Simulation summary

Calculations on HfNi$_{5}$ in No. 191 with r2SCAN yield a reflectivity at 450 nm of 59 %, a reflectivity at 550 nm of 63 %, a reflectivity at 633 nm of 64 % and a reflectivity at 650 nm of 65 %.
Calculations on Y$_{3}$Mg$_{7}$Ir$_{4}$ in No. 12 with r2SCAN yield a reflectivity at 450 nm of 56 %, a reflectivity at 550 nm of 59 %, a reflectivity at 633 nm of 60 % and a reflectivity at 650 nm of 61 %.
With r2SCAN, we obtain for Hf$_{2}$BSe in No. 166 a reflectivity at 450 nm of 35 %, a reflectivity at 550 nm of 38 %, a reflectivity at 633 nm of 41 % and a reflectivity at 650 nm of 41 %.
Calculations on Ti$_{8}$CO$_{3}$ in No. 12 with r2SCAN yield a reflectivity at 450 nm of 45 %, a reflectivity at 550 nm of 49 %, a reflectivity at 633 nm of 51 % and a reflectivity at 650 nm of 52 %.
Calculations on Mg$_{2}$Rh$_{5}$ZnAs$_{2}$ in No. 127 with r2SCAN yield a reflectivity at 450 nm of 46 %, a reflectivity at 550 nm of 54 %, a reflectivity at 633 nm of 57 % and a reflectivity at 650 nm of 57 %.
Calculations on AgBiAuSe3 in P21/m with r2SCAN+rVV10 yield a reflectivity at 450 nm of 50 %, a reflectivity at 550 nm of 43 %, a reflectivity at 633 nm of 37 % and a reflectivity at 650 nm of 36 %.
Calculations on MgRh$_{2}$Si in No. 225 with r2SCAN yield a reflectivity at 450 nm of 51 %, a reflectivity at 550 nm of 44 %, a reflectivity at 633 nm of 46 % and a reflectivity at 650 nm of 47 %.
Calculations on V2RuB2 in P4/mbm with r2SCAN yield a reflectivity at 450 nm of 58 %, a reflectivity at 550 nm of 54 %, a reflectivity at 633 nm of 54 % and a reflectivity at 650 nm of 54 %.
Calculations on Ce2YN3 in Immm with r2SCAN yield a reflectivity at 450 nm of 22 %, a reflectivity at 550 nm of 34 %, a reflectivity at 633 nm of 28 % and a reflectivity at 650 nm of 26 %.
With r2SCAN, we obtain for NbFeRuSn in F-43m a reflectivity at 450 nm of 54 %, a reflectivity at 550 nm of 50 %, a reflectivity at 633 nm of 53 % and a reflectivity at 650 nm of 53 %.
Calculations on Ba$_{2}$PtIn$_{6}$ in No. 164 with r2SCAN yield a reflectivity at 450 nm of 56 %, a reflectivity at 550 nm of 64 %, a reflectivity at 633 nm of 63 % and a reflectivity at 650 nm of 63 %.
With r2SCAN, we obtain for RhPdPt2 in P4/mmm a reflectivity at 450 nm of 72 %, a reflectivity at 550 nm of 76 %, a reflectivity at 633 nm of 76 % and a reflectivity at 650 nm of 76 %.
Calculations on Hf$_{4}$N$_{3}$S in No. 194 with r2SCAN yield a reflectivity at 450 nm of 73 %, a reflectivity at 550 nm of 73 %, a reflectivity at 633 nm of 71 % and a reflectivity at 650 nm of 71 %.
Calculations on SrAg$_{2}$P$_{2}$ in No. 139 with r2SCAN yield a reflectivity at 450 nm of 40 %, a reflectivity at 550 nm of 44 %, a reflectivity at 633 nm of 40 % and a reflectivity at 650 nm of 40 %.
Calculations on LaRh$_{3}$Ge$_{2}$ in No. 74 with r2SCAN yield a reflectivity at 450 nm of 44 %, a reflectivity at 550 nm of 54 %, a reflectivity at 633 nm of 56 % and a reflectivity at 650 nm of 56 %.
With r2SCAN, we obtain for Ni$_{4}$CuAl$_{2}$ in No. 11 a reflectivity at 450 nm of 51 %, a reflectivity at 550 nm of 58 %, a reflectivity at 633 nm of 60 % and a reflectivity at 650 nm of 61 %.
Calculations on La2Zn4Ga3Al in P-4m2 with r2SCAN yield a reflectivity at 450 nm of 55 %, a reflectivity at 550 nm of 57 %, a reflectivity at 633 nm of 56 % and a reflectivity at 650 nm of 56 %.
Calculations on Y$_{2}$Pt$_{3}$GeSi$_{4}$ in No. 115 with r2SCAN yield a reflectivity at 450 nm of 50 %, a reflectivity at 550 nm of 52 %, a reflectivity at 633 nm of 52 % and a reflectivity at 650 nm of 51 %.
Calculations on Ti$_{3}$RhSi$_{3}$ in No. 63 with r2SCAN yield a reflectivity at 450 nm of 46 %, a reflectivity at 550 nm of 50 %, a reflectivity at 633 nm of 53 % and a reflectivity at 650 nm of 54 %.
With r2SCAN, we obtain for AuSc$_{4}$Se$_{2}$S in No. 10 a reflectivity at 450 nm of 35 %, a reflectivity at 550 nm of 45 %, a reflectivity at 633 nm of 45 % and a reflectivity at 650 nm of 45 %.
With r2SCAN, we obtain for Mg3Au4Ga2 in C2/m a reflectivity at 450 nm of 63 %, a reflectivity at 550 nm of 61 %, a reflectivity at 633 nm of 75 % and a reflectivity at 650 nm of 76 %.
Calculations on erbium nickel boride (ErNi2B2) in #15 with r2SCAN yield a reflectivity at 450 nm of 45 %, a reflectivity at 550 nm of 52 %, a reflectivity at 633 nm of 52 % and a reflectivity at 650 nm of 54 %.
Calculations on Ca4Pt3 in R-3m with r2SCAN yield a reflectivity at 450 nm of 59 %, a reflectivity at 550 nm of 51 %, a reflectivity at 633 nm of 52 % and a reflectivity at 650 nm of 51 %.
Calculations on CaScGa2 in Amm2 with r2SCAN yield a reflectivity at 450 nm of 44 %, a reflectivity at 550 nm of 50 %, a reflectivity at 633 nm of 55 % and a reflectivity at 650 nm of 55 %.